Al(CH$_3$)_ads on platinum (111) by rev-vdW-DF2 → nearest surface Pt distance from adsorbate Al 2.46 Å, d_Al–C of the adsorbed species 1.95 Å, d_C–H of the adsorbed species 1.10 Å